First-principles data

Task: estimate the r²SCAN+U result for Sr3Ti5O12 in C2/c.
Answer: formation energy from the elements -3.35 eV per atom

Task: estimate the r²SCAN result for La₄CuAu in #62.
Answer: formation energy from the elements -0.31 eV per atom

Q: What does r²SCAN give for BiNbSe in C2/m?
A: The formation energy from the elements is -0.53 eV per atom.

Task: estimate the r²SCAN+U result for Mn₂Cm₃Sb₃O₁₄ in #166.
Answer: formation energy from the elements -2.51 eV per atom